Calculated properties

An O vacancy defect (v_O) in sapphire (Al2O3) (charge -1, spin 1/2, about C1 symmetry, nucleus: Al with 5 O at 1.89 to 2.04 Å, with the most spin) was studied in HSE06 (remark: this charge is never the stable one; the isotropic part lacks core polarization), where its a_iso(²⁷Al) equals 729 MHz and its ²⁷Al dipolar hyperfine coupling b (A∥ = a_iso + 2b) equals 21.9 MHz.